* gas-phase reaction [Ga(NH2)3]2 → 2 Ga(NH2)3: ωB97M-V//PBE0-D3(BJ) (remark: not checked against measurements) dissociation enthalpy at 298 K 156.4 kJ/mol, Gibbs energy of reaction at 298 K and 1 bar 106 kJ/mol, Gibbs energy of reaction at 500 K and 1 bar 69 kJ/mol, Gibbs energy of reaction at 700 K and 1 bar 31 kJ/mol
* gas-phase reaction Mo2O4Br4 → 2 MoO2Br2: optB88-vdW//PBE0-D3(BJ) (remark: not checked against measurements) dissociation enthalpy at 298 K 22.8 kJ/mol
* gas-phase reaction [Sn(NMe2)2]2 → 2 Sn(NMe2)2: PBE0-D3(BJ) (remark: not checked against measurements) dissociation enthalpy at 298 K 124.7 kJ/mol, reaction entropy at 298 K and 1 bar 207 J/(mol K)
* the gas-phase reaction [WOF4]2 → 2 WOF4: r2SCAN-D4//PBE0-D3(BJ) (remark: not checked against measurements) dissociation enthalpy at 298 K 57.4 kJ/mol